Calculated properties

ordered Ga0.8Al0.2P0.8Sb0.2 (Imm2) by PBEsol (remark: doubtful) → average electronic part of the relative permittivity 11.52, static refractive index n(0) averaged over directions 3.395
RbLi2F3 (I4/mmm) by LDA (remark: doubtful) → harmonic mean of the directional hole effective masses 2.391 m0